DFT results

We ran r²SCAN on ordered PbZr$_{0.5}$Ti$_{0.5}$O$_{3}$ [P4mm, no. 99] and found that its axial thermal expansivity (1/a)(da/dT) at room temperature is 14.7 10⁻⁶/K, its thermal expansion coefficient along the b axis at room temperature is 14.7 10⁻⁶/K and its lattice thermal expansion coefficient (1/c)(dc/dT) at room temperature is -19.7 10⁻⁶/K.
When Zn(NO$_{3}$)$_{2}$ [Pa-3, no. 205] is calculated with r²SCAN (remark: without LO-TO splitting), the highest Γ-point phonon frequency is 1475 cm⁻¹.
We ran r²SCAN+rVV10 on Cs$_{2}$HgSe$_{2}$ [Pbam, no. 55] (at T = 300 K) and found that its phonon frequency at 50% of cumulative κ$_{lat}$ (grain size 100 nm) is 25 cm⁻¹ and its phonon frequency at 90% of cumulative κ$_{lat}$ (grain size 100 nm) is 61 cm⁻¹.
We ran r²SCAN with spin–orbit coupling on hexagonal TmH$_{3}$ [P-3c1, no. 165] (remark: The undoped crystal's own electrons and holes change the coefficient by 10 μV/K or more up to 10¹⁹ per cm³ at 300 K, up to 10²⁰ at 600 K and up to 10²⁰ at 900 K, and the second set's often at heavier doping and lower temperature too. Those values hang on the gap, and on giving electrons and holes the same relaxation time. r2SCAN can close a real gap. In the DFT code and without spin-orbit coupling, HSE06 gives these bands a gap of 0.12 eV) and found that its Seebeck coefficient at zero doping and T = 300 K is 4 μV/K, its Seebeck coefficient at zero doping and T = 600 K is 7 μV/K and its Seebeck coefficient at zero doping and T = 900 K is 9 μV/K.
We ran r²SCAN+rVV10 on In$_{2}$TeSe$_{2}$ [I4$_{1}$md, no. 109] and found that its root-mean-square displacement of indium along the c axis at 298 K is 0.149 Å, its rms displacement of In perpendicular to c at 298 K is 0.152 Å, its root-mean-square displacement of tellurium along the c axis at 298 K is 0.158 Å, its rms displacement of Te perpendicular to c at 298 K is 0.211 Å, its root-mean-square displacement of selenium along the c axis at 298 K is 0.145 Å and its rms displacement of Se perpendicular to c at 298 K is 0.148 Å.
When Y$_{2}$Mn$_{2}$O$_{7}$ [Fd-3m, no. 227] (at T = 600 K) is calculated with r²SCAN+U, the percentage ratio of third-order to harmonic forces under classical thermal sampling is 18, the four-phonon scattering as a percentage of all scattering of heat-carrying phonons is 20 and the percent of lattice heat conduction due to interband phonon tunneling is 25.
When electrons in the conduction band of Sr$_{2}$Sb$_{2}$O$_{2}$Se$_{3}$ [C2/m, no. 12] is calculated with r²SCAN with spin–orbit coupling (remark: The undoped crystal's own electrons and holes change the coefficient by 10 μV/K or more up to 10¹⁸ per cm³ at 900 K, and the second set's often at heavier doping and lower temperature too. Those values hang on the gap, and on giving electrons and holes the same relaxation time. r2SCAN usually makes a gap too narrow. HSE06 gives these bands a gap of 1.12 eV), the highest power factor normalised by the relaxation time at room temperature is 13 ×10¹⁰ W/(m K² s), the highest power factor normalised by the relaxation time at 600 K is 37 ×10¹⁰ W/(m K² s) and the highest power factor normalised by the relaxation time at 900 K is 59 ×10¹⁰ W/(m K² s).
When BaAu$_{2}$SnS$_{4}$ [I222, no. 23] (at T = 600 K) is calculated with r²SCAN+rVV10, the median mean free path of heat-carrying phonons is 7.0 nm, the median group velocity of heat-carrying phonons is 1.3 km s⁻¹ and the median relaxation time of heat-carrying phonons is 5.1 ps.
When Y2SiO5 [P21/c] (at 300 K) is calculated with r²SCAN, the percentage ratio of third-order to harmonic forces under classical thermal sampling is 13, the four-phonon scattering as a percentage of all scattering of heat-carrying phonons is 9 and the percent of lattice heat conduction due to interband phonon tunneling is 24.
When ZrGe [Pnma, no. 62] is calculated with r²SCAN, the axial thermal expansivity (1/a)(da/dT) at room temperature is 9.9 10⁻⁶/K, the thermal expansion coefficient along the b axis at room temperature is 10.9 10⁻⁶/K and the lattice thermal expansion coefficient (1/c)(dc/dT) at room temperature is 7.2 10⁻⁶/K.
We ran r²SCAN+rVV10 on spinel Ho$_{2}$MgSe$_{4}$ (at T = 300 K) and found that its phonon frequency at 50% of cumulative κ$_{lat}$ (grain size 100 nm) is 44 cm⁻¹ and its phonon frequency at 90% of cumulative κ$_{lat}$ (grain size 100 nm) is 117 cm⁻¹.
We ran r²SCAN and r²SCAN+rVV10 on ordered CdTe$_{0.75}$Se$_{0.25}$ [P-43m, no. 215] (remark: signs depend on the cell's orientation) and found that its Pockels tensor component r$_{41}$ (electronic part) is 4.47 pm/V.